First-principles data

Crystal & Symmetry & System & Functional & Net p spin on the atom (in its PAW sphere) [electrons] \\
\hline
α-aluminum oxide & R-3c, #167 & yttrium dopant on an aluminum site neighboring a carbon dopant on an aluminum site, charge 0, spin 1/2, about C1 symmetry, nucleus: O with 1 C at 1.39 Å and 3 Al at 1.99 to 2.20 Å, 1.39 Å from the atom with the most spin & HSE06 hybrid DFT & 0.042 \\